Computed values

P21/c Pd7Se2(10-1) on Pnma MoO3(100) / r2SCAN+rVV10 with HSE06 band edges (remark: this method failed a lab check: a barrier's change between two metals on one substrate) / n-type barrier height: 0.279 eV / p-type barrier height: 2.92 eV
PtAl(111) [P213]/BAs(111)B [F-43m] contact, coincidence cell 3 / r2SCAN+rVV10 with HSE06 band edges (remark: this method failed a lab check: a barrier's change between two metals on one substrate) / n-type barrier height: 1.48 eV / p-type barrier height: 0.270 eV